Computed values

When the band of the bend of SiH bonded to two Cl and Si (the higher in wavenumber of 2 such; one mode per cell) at the reacting site after the step SiH2Cl2(g) → SiHCl2* + H* (at the two atoms of one dimer (bare Si and bare Si)) on clean Si0.75Ge0.25(001)-2×1 (2.4 nm² cell) is calculated with DFT-PBEsol (remark: the product may have lower forms), the harmonic wavenumber is 736 cm-1.